Computed values

We ran PBEsol on MnPd$_{5}$ (P$\bar{6}$2m) (remark: not the ground state) and found that its volume is 14 Å³/atom.
We ran PBEsol on ScCo$_{2}$BSi (I4mm) and found that its formation energy is -0.8 eV/atom.
We ran LDA on Sc3NbO (Pm-3m) and found that its formation energy is -1.3 eV/atom.
When ordered Hf$_{0.8}$Zr$_{0.2}$ (I4/m) is calculated with PBEsol, the bulk modulus is 105 GPa.